Simulation summary

Calculations on an O vacancy holding one H in amorphous In-W oxide (In:W = 14:1) (Fermi level at the conduction band minimum, against ½O2 and ½H2) with DD-PBE0 (remark: a learned potential made the glass; not checked against measurements; single trapped electrons weren't searched, and may be lower in hybrids) yield a standard deviation of the defect formation energy across sites (q = +1) of 0.37 eV.

With ωB97M-V//r²SCAN+rVV10, we obtain for the reaction Pb* + 2 F* + SiH4(g) → Pb vacancy + PbHF(g) + SiH3F(g) at a top Pb atom (originally bonded to 7 F) on beta-PbF₂ (111) (1.35 nm² supercell) (remark: r2SCAN+rVV10 missed its lab check on which materials etch; may include a rearrangement of the surface; the vacancy's form may be peculiar to r2SCAN+rVV10) an energy of the overall reaction per atom removed of 2.90 eV.

With HSE, we obtain for the B-vacancy pair (BC–VSi) in 4H-SiC (on the hexagonal site of Si and the quasi-cubic site of C, magnetic moment 1 μB at charge 0 and 2 μB at charge -1, metastable configuration at charge 0) (remark: the same atoms are lower as another defect; may be a broken-symmetry spin state; from an extrapolated curve; such barriers missed their lab check, and real ones can be far lower) a classical hole capture barrier at charge -1 from the configuration coordinate diagram of 0.78 eV.

With G0W0@ωB97X-D3(BJ)//ωB97X-D3(BJ), we obtain for gaseous Al(tBu)3 (name: tris(tert-butyl)aluminium) (remark: not checked against measurements) an IE of occupied level 2, numbered from the top with degenerate levels merged of 11.0 eV, an IE of occupied level 3, numbered from the top with degenerate levels merged of 11.2 eV, an IE of occupied level 4, numbered from the top with degenerate levels merged of 11.6 eV, an IE of occupied level 5, numbered from the top with degenerate levels merged of 13.0 eV, an IE of occupied level 6, numbered from the top with degenerate levels merged of 13.3 eV and an IE of occupied level 7, numbered from the top with degenerate levels merged of 13.6 eV.

With PBEsol ΔSCF on r²SCAN+rVV10 geometries, we obtain for an N atom (in NH; bonded to H, and to C and Si of the surface) of reacted atomic N (turned into CH3N (with CH3 from the slab, on Si)) on amorphous SiO₂ surface with Si-CH₃ species at an areal density of 4.1 nm⁻² (adsorbate coverage of 0.69 per nm²) (remark: not checked against measurements; one small patch, and a learned potential made the glass; other products may be lower) a XPS chemical shift of N 1s vs. N bonded to 3 H in NH₃(g) of -1.24 eV.

With r²SCAN+rVV10, we obtain for polar orthorhombic (Pca21) HfO2 with N on 3.12% of the anion sites and compensating vacancies on 1.56% of the O sites ((111) film at +2% biaxial strain, Hf32O61N2 cell) a d_polar, anion average, referenced to fluorite sites of 0.254 Å.

Calculations on randomly placed S atoms on W sites in W [Im-3m] (12.0 per 100 lattice sites, atoms at rest, averaged over directions) with PBEsol + Kubo-Greenwood (remark: spin-orbit coupling, which is left out, would probably raise it; not fully relaxed) yield a residual resistivity ρ_0 of 103 uOhm cm and a concentration-normalised residual resistivity of the defects of 8.6 μΩ cm per % of sites.

Calculations on a lone Cr adatom on F/Si(111) with every first-layer Si atom bearing one F with transition-state theory on r²SCAN+rVV10 (remark: this method missed its lab check on barriers; an idealized termination; only a scale, as the barrier is under 3 kT) yield a per-path rate constant for hopping in the lowest-barrier direction at 250 °C of 2.2e+11 s⁻¹ and a per-path rate constant for hopping in the lowest-barrier direction at 400 °C of 4.2e+11 s⁻¹.